At the r2SCAN-D4//ωB97X-D3(BJ) level, the gas-phase addition Nb((CH3)3CN)(N(CH3)2)3 + H2 → NbH((CH3)3CNH)(N(CH3)2)3 (remark: not checked against measurements) shows a ΔrH(298 K) of 30.8 kJ/mol.
According to RPBE-D3//r2SCAN+rVV10, AlMe2Cl adsorbed on bare amorphous InGaZnO4 (coverage 0.86 per nm², intact) (remark: not checked against measurements; one small patch, and a learned potential made the glass; counts from the monomer, though the vapour can be largely dimers; at best metastable, as a reacted form is lower in r2SCAN+rVV10) has an electronic adsorption energy ΔE_ads, exothermic negative of -2.54 eV.
According to PBE0-D3(BJ) on r2SCAN+rVV10 geometries, one Ne atom in porous OSG (SiCOH) with CH3/Si = 2/3 (Si27C18O45H54 cell) (lowest-energy interstitial site of one cell, centre 2.82 Å from the nearest pristine host atom, shortest contact with the host Ne···H 2.83 Å) (remark: not checked against measurements; the glass is a bond-switching model) has a gas insertion energy E_ins (w.r.t. the free gas, negative for binding) of -0.06 eV.
According to PBE0-D3(BJ)//ωB97X-D3(BJ), gaseous RuBr4 (name: ruthenium tetrabromide) has an electronic energy of the triplet state with respect to the singlet state of 0.22 eV and an electronic energy difference E(quintet) − E(singlet) of 0.11 eV.